Within detailed balance with unit sticking on optB88-vdW//rev-vdW-DF2, RuOF/Ru(0001) (remark: the same calculation in rev-vdW-DF2 missed its lab check on binding energies) is found to have a log10 of the desorption rate constant in s⁻¹ at 200 °C of -33.8, a log10 of the desorption rate constant in s⁻¹ at 300 °C of -24.9 and a log10 of the desorption rate constant in s⁻¹ at 400 °C of -18.6.

Within detailed balance with unit sticking on rev-vdW-DF2, HI adsorbed on Al-terminated γ-TiAl(110) (remark: this method missed its lab check on binding energies) is found to have a log10 of the desorption rate constant in s⁻¹ at 200 °C of 11.8, a log10 of the desorption rate constant in s⁻¹ at 300 °C of 12.2 and a log10 of the desorption rate constant in s⁻¹ at 400 °C of 12.4.

SiH₃OC(CH₃)(CHC(CH₃)(O))* on Si-terminated PtSi(011) (b < a < c setting) was studied in detailed balance with unit sticking on r²SCAN+rVV10//rev-vdW-DF2 (remark: the same calculation in rev-vdW-DF2 missed its lab check on binding energies; a lower, chelated state may have been missed), where its log10 of the desorption rate constant in s⁻¹ at 200 °C equals -11.8, its log10 of the desorption rate constant in s⁻¹ at 300 °C equals -6.4 and its log10 of the desorption rate constant in s⁻¹ at 400 °C equals -2.7.

Within detailed balance with unit sticking on r²SCAN+rVV10//rev-vdW-DF2, Hhfac adsorbed on Rh(211) (Hhfac: hexafluoroacetylacetone (enol)) (remark: the same calculation in rev-vdW-DF2 missed its lab check on binding energies; the slab's lower magnetic state isn't used) is found to have a log10 of the desorption rate constant in s⁻¹ at 200 °C of -10.2, a log10 of the desorption rate constant in s⁻¹ at 300 °C of -5.1 and a log10 of the desorption rate constant in s⁻¹ at 400 °C of -1.6.